DFT results

1. HfZrC2O8 (space group I-4m2), at 1.5 GPa: DFT (PBEsol) CBM effective mass 1.66 m_0
2. ScGa4Al3N8 (space group Pm), -1% uniaxial strain along [100]: mBJ CBM effective mass 0.31 m_0
3. ordered Sn$_{0.5}$Ge$_{0.25}$Si$_{0.25}$O$_2$ (space group No. 82): DFT (PBEsol) CBM effective mass 0.18 m_0
4. ordered Mg$_{0.25}$Zn$_{0.75}$S$_{0.5}$Se$_{0.5}$ (space group No. 156), uniaxially strained by +1% along [1$\bar{1}$00]: DFT (PBEsol) CBM effective mass 0.15 m_0
5. ordered BaZr$_{0.5}$Ti$_{0.5}$O$_3$ (space group No. 123), external pressure of 5 GPa: DFT (PBE) (remark: doubtful) CBM effective mass 0.70 m_0
6. Al$_2$InAs$_3$ (space group No. 21): DFT (LDA) CBM effective mass 0.07 m_0
7. Pb$_4$Sb$_2$S$_5$Te$_2$ (space group No. 166), ε = -2.4% along [1$\bar{1}$00], all other strain components zero: r²SCAN+rVV10 (remark: doubtful) CBM effective mass 0.12 m_0
8. zinc-blende GaP (space group No. 216), +1.2% biaxial strain parallel to (001): RPBE+D3 CBM effective mass 0.10 m_0 [observed: GaP (F-43m): electron mass 0.25 m_e (n-type, cyclotron mass, B along [100], pulsed-field cyclotron resonance)]
9. NbAlLu$_4$O$_{10}$ (space group No. 9): DFT (PBE) (remark: doubtful) CBM effective mass 0.71 m_0
10. Li$_2$SbNbO$_6$ (space group No. 148): PBE+U CBM effective mass 0.71 m_0
11. TaLaO$_4$ (space group No. 13), uniaxially strained by -0.5% along [001]: r²SCAN+rVV10 CBM effective mass 1.56 m_0
12. ordered Mg$_{0.5}$Zn$_{0.5}$Cl$_2$ (space group No. 115), uniaxially strained by -2% along [110]: LAK CBM effective mass 0.44 m_0
13. cubic TiBaO$_3$ (space group No. 221): DFT (r2SCAN) CBM effective mass 0.61 m_0 [observed: TiBaO3 (P4mm): electron mass 6.5 m_e]
14. Pt$_3$Ti$_3$Ge$_2$Si (space group No. 119), +4.5% biaxial strain parallel to (001): DFT (PBE) CBM effective mass 0.46 m_0
15. Sn$_2$K$_2$Se$_5$ (space group No. 15): DFT (LDA) CBM effective mass 0.45 m_0
16. Tl$_3$SbO$_3$ (space group No. 160): rSCAN CBM effective mass 0.58 m_0
17. CsCNS (space group Pnma): DFT (PBEsol) CBM effective mass 0.88 m_0
18. scheelite-type NaO4I (space group I41/a), +1.5% biaxial strain in the (001) plane: optB88-vdW CBM effective mass 0.52 m_0
19. ordered HgTe$_{0.5}$Se$_{0.25}$S$_{0.25}$ (space group No. 8): DFT (PBEsol) CBM effective mass 0.48 m_0
20. ordered W$_{0.25}$Mo$_{0.75}$S$_2$ (space group No. 25): PBE+D3(BJ) (remark: doubtful) CBM effective mass 0.70 m_0
21. Sr$_2$Li$_2$CTe (space group No. 31): DFT (PBEsol) CBM effective mass 0.20 m_0
22. ordered Sn$_{0.5}$Si$_{0.5}$S$_2$ (space group No. 82): DFT (PBE) CBM effective mass 0.44 m_0
23. ordered WSe$_{1.25}$Te$_{0.75}$ (space group No. 156), uniaxially strained by -2.25% along [1$\bar{1}$00]: PBE+D3(BJ) (remark: doubtful: the gap is so narrow that the bands may be inverted) CBM effective mass 0.54 m_0
24. In2Ga2AlP5 (space group R3m), at 0.5 GPa: DFT (PBE) CBM effective mass 0.09 m_0